Calculated properties

Zn2PbBaO2S2 [P3m1]; vdW-DF3-opt2 (remark: doubtful); harmonic mean of the directional hole effective masses 1.254 m0
Sn2Pb3O7 [R-3c]; DFT (r2SCAN); harmonic mean of the directional hole effective masses 3.178 m0